Computed values

Q: What does RPA@r2SCAN give for CdAgNaSeS (P3m1) ((1,1) superlattice)?
A: The formation energy is -0.75 eV per atom.

Q: What does WC give for VTiB₂ (Amm2) ((1,1) superlattice)?
A: The density of states within about 0.4 eV of the Fermi level is 0.449 states/eV per atom.